Computed values

| Formula | Space group | Theory | Remark | Result |
|---|---|---|---|---|
| BaAg2MoS4 | I222 | r²SCAN | not the ground state | lowest optical phonon at the zone centre (negative if imaginary) 21.20 cm⁻¹ |
| Al4SiGe3O14 | R-3m | r2SCAN+D3(BJ) | - | formation energy -2.37 eV per atom |